Computed values

bare tetragonal SrTiO3(001), TiO2-ended, ordered monolayer of the thiol C6H6S (R-SH → RS* + H*, R = phenyl, H* on a surface anion) | optB88-vdW on rev-vdW-DF2 geometries (remark: not checked against measurements; a small difference, which magnifies errors) | differential reaction energy per molecule from 2.20 to 3.30 molecules/nm² (negative = favorable): -1.2 eV
pristine (110) surface of rutile TiO<sub>2</sub>, ordered monolayer of the sulfonic acid C6H6O3S (R-SO3H → RSO3* + H*, R = phenyl, H* on a surface anion) | BEEF-vdW on rev-vdW-DF2 geometries (remark: not checked against measurements; sensitive to the slab's thickness; a small difference, which magnifies errors; at one density or more, not every molecule is bonded to the surface; at one density or more, protons moved, so the layer isn't quite the equation's product) | differential reaction energy per molecule from 3.49 to 5.23 molecules/nm² (negative = favorable): -0.8 eV
clean Ir(111), ordered monolayer of the sulfonic acid C4H10O3S (R-SO3H → RSO3* + ½ H2, R = butyl) | r²SCAN+rVV10 on rev-vdW-DF2 geometries (remark: not checked against measurements; a thicker slab probably binds a little more strongly; a small difference, which magnifies errors) | differential reaction energy per molecule from 3.93 to 4.49 molecules/nm² (negative = favorable): -1.6 eV | differential reaction energy per molecule from 4.49 to 5.24 molecules/nm² (negative = favorable): -1.4 eV
Si(110) with a full monolayer of atomic H in atop positions, ordered monolayer of the alkene C20H40 (Si-H* + R-CH=CH2 → Si-CH2CH2R*, R = octadecyl) | r²SCAN+rVV10 on rev-vdW-DF2 geometries (remark: not checked against measurements; a small difference, which magnifies errors) | differential reaction energy per molecule from 3.19 to 4.79 molecules/nm² (negative = favorable): -3.0 eV
bare AlN(10-10), ordered monolayer of the phosphonic acid C6H2F5O3P (R-PO(OH)2 → RPO3H* + H*, R = pentafluorophenyl, H* on a surface anion) | BEEF-vdW on rev-vdW-DF2 geometries (remark: not checked against measurements; a small difference, which magnifies errors; at one density or more, protons moved, so the layer isn't quite the equation's product; at one density or more, the molecules pull a cation off the surface, and may etch it) | differential reaction energy per molecule from 3.24 to 4.32 molecules/nm² (negative = favorable): -1.3 eV
pristine (110) surface of rutile SnO<sub>2</sub>, ordered monolayer of the amine C8H19N (R-NH2 → RNH2*, R = octyl) | optB88-vdW on rev-vdW-DF2 geometries (remark: not checked against measurements; sensitive to the slab's thickness; a small difference, which magnifies errors; at one density or more, not every molecule is bonded to the surface) | differential reaction energy per molecule from 3.11 to 4.66 molecules/nm² (negative = favorable): -1.2 eV
unfunctionalized RuAl(110), ordered monolayer of the thiol C11H25NS (R-SH → RS* + ½ H2, R = 11-aminoundecyl) | rev-vdW-DF2 (remark: not checked against measurements; r2SCAN+rVV10's magnetism here may be an artefact; a small difference, which magnifies errors) | differential reaction energy per molecule from 3.19 to 3.99 molecules/nm² (negative = favorable): -3.5 eV | differential reaction energy per molecule from 3.99 to 5.32 molecules/nm² (negative = favorable): -2.3 eV
unfunctionalized GaN(10-10), ordered monolayer of the phosphonic acid C12H24F3O3P (R-PO(OH)2 → RPO3H* + H*, R = 12,12,12-trifluorododecyl, H* on a surface anion) | r²SCAN+rVV10 on rev-vdW-DF2 geometries (remark: not checked against measurements; a small difference, which magnifies errors; at one density or more, protons moved, so the layer isn't quite the equation's product) | differential reaction energy per molecule from 2.43 to 3.04 molecules/nm² (negative = favorable): -6.8 eV | differential reaction energy per molecule from 3.04 to 4.06 molecules/nm² (negative = favorable): -2.7 eV
clean Pt(111), ordered monolayer of the phosphonic acid C2H7O3P (R-PO(OH)2 → RPO3H* + ½ H2, R = ethyl) | BEEF-vdW on rev-vdW-DF2 geometries (remark: not checked against measurements; a small difference, which magnifies errors; at one density or more, includes a rearrangement of the surface) | differential reaction energy per molecule from 4.28 to 5.00 molecules/nm² (negative = favorable): 0.2 eV